Q: What does r2SCAN meta-GGA give for YTh2 [P-6m2]?
A: The magnetic moment per atom is 0.00 μB/atom.

Task: estimate the HSE06 (on a learned potential's structures, which DFT didn't relax again where its forces were small, with any size correction from that potential's own relaxations, and in HSE06's lattice) result for orthorhombic FeGaO3 (ion: Li, by: interstitial, directions: 1) (remark: here with no correction for the supercell's size).
Answer: HSE06-calculated migration energy E_m of Li_i along the easiest route 0.651 eV

Task: estimate the r2SCAN+rVV10 result for A15 Mo3Pt (111).
Answer: specific surface energy 3.28 J/m2

Q: What does r2SCAN+rVV10 give for HfTe [P4/nmm]?
A: The calculated density is 10.27 g/cc, the decomposition energy ΔE_d (compound minus competing phases) is 12 meV per atom, the cohesive energy per atom is 5.40 eV/atom and the Fermi-level density of states is 0.56 per eV per atom.